Calculated properties

With GGA-PBE, we obtain for La2Lu4O9 (C2/m, monoclinic) a density of 8.54 g/cm³, a formation energy with respect to competing phases of 84 meV per atom and a cohesive energy Ec of 6.95 eV/atom.